Simulation summary

- tetragonal Cl5OPaRb2 in I4mm, no. 107: r2SCAN + spin-orbit coupling valence-band spin-splitting energy 85 meV, spin splitting of the conduction band 9 meV
- trigonal Al2Cr4Se9 in P-3c1, no. 165: r²SCAN basal-plane hole effective mass 0.83 m0, c-axis hole mass mh,c 0.32 m0
- orthorhombic FePd2Rh in Pmmn, no. 59: r²SCAN Fe–Rh nearest-neighbor distance 2.67 Å, shortest Pd–Pd bond length 2.69 Å
- Cu2As2Se5 in C2/m: r2SCAN+rVV10 absorption cross section per unit volume of a small sphere in water from 400 to 700 nm 13 μm²/μm³, absorption cross section per unit volume of a small sphere in water from 700 to 1350 nm 7.0 μm²/μm³